With HSE06-D3(BJ)//r2SCAN+rVV10, we obtain for the etch step (*O)2Si(OH)2 + HF(g) + NH3(g) → (*O)2SiF(OH) + H2O(g) + NH3(g) (HF replacing OH, with NH3 as the proton's relay) on α-quartz SiO2(0001) with 9.7 geminal silanols per nm² (1.44 nm² cell) (remark: r2SCAN+rVV10 missed its lab check on barriers; a barrierless path may exist; a higher saddle may lie on the way; the saddle covers only a later part of the step; the saddle may be that of another motion) an activation barrier relative to the adsorbed state of 0.89 eV, a TS energy relative to separated reactants of -0.44 eV and a maximum energy climb along the path through desorption, from any state to a later one of 1.26 eV.

With HSE06-D3(BJ)//r2SCAN+rVV10, we obtain for the etch step (*N)SiF3 + H2S(g) → *NH + SiF3(SH)(g) (H2S breaking the last Si-N back bond; once the site has reacted with 2 HF; the site also has a dative bond) on β-phase Si₃N₄ (0001) surface functionalized with NH₂ at 6.0 groups/nm² and NH at 6.0 groups/nm² (1.50 nm² cell) (remark: r2SCAN+rVV10 missed its lab check on barriers; other bonds change too; the reference surface relaxed to a lower form) an activation barrier relative to the adsorbed reactants of 1.23 eV, a barrier height relative to the separated reactants of 0.84 eV, an energy barrier for the back reaction from the adsorbed product complex of 1.35 eV and an overall activation barrier including desorption (largest uphill energy difference from any state to a later one) of 1.23 eV.

With r2SCAN+rVV10, we obtain for the etch step (*Ge)2GeF2 + HCl(g) → (*Ge)GeClF2 + *GeH (HCl breaking the Ge-Ge back bond; once the site has reacted with 1 F2) on (111) surface of germanium with one F atop every top-layer Ge atom (1.25 nm² cell) (remark: this method missed its lab check on barriers; an adsorbed atom starts beneath the surface; other bonds change too) an activation barrier relative to the adsorbed state of 1.24 eV, a TS energy relative to separated reactants of 0.98 eV, an activation energy of the reverse reaction of 1.04 eV and an overall energy barrier (largest energy rise from any state to any later state) of 1.24 eV.

With r2SCAN+rVV10, we obtain for the etch step I(g) → I (on its neighbour Si), with the surface's Si-Si (the named bond) parted, and Si-H formed (the first reaction of I• near the Si-Si dimer bond of (*Si)2(*SiH)SiI) on Si(100)-(2×1) surface with every surface dimer terminated by one H per atom (1.18 nm² cell) (remark: this method missed its lab check on barriers; a barrierless path may exist; another bond may react more easily; semilocal DFT tends to lower or remove radicals' barriers; the etchant has already bound at the start; the saddle may be that of another motion) an activation barrier relative to the initial state of 0.03 eV and an overall energy barrier (largest energy rise from any state to any later state) of 0.03 eV.